compound & case & theory & remark & Fermi energy, from the orthorhombic Hf0.5Zr0.5O2 VBM, at which charge states +1 and 0 are equally stable [eV] & transition level below conduction band of orthorhombic Hf0.5Zr0.5O2 (+1/0) [eV] & +1/0 trap level above the valence band edge of amorphous SiO2 [eV] & EC − Et (+1/0, a-SiO2) [eV] & Fermi energy, from the orthorhombic Hf0.5Zr0.5O2 VBM, at which charge states 0 and -1 are equally stable [eV] & transition level below conduction band of orthorhombic Hf0.5Zr0.5O2 (0/-1) [eV] \\
\hline
H_i near the o-Hf0.5Zr0.5O2(100)/a-SiO2 interface & 4.0 Å into the orthorhombic Hf0.5Zr0.5O2 from interface 2, bonded to 1 O at charge +1, bonded to 2 Hf + 1 Zr at charge -1 & HSE06 & one site in one model; a metastable level; the H stays a proton, with its electrons on the stack's own atoms; this method missed its lab check & 4.96 & 0.61 & 5.35 & 2.12 & 2.95 & 2.62 \\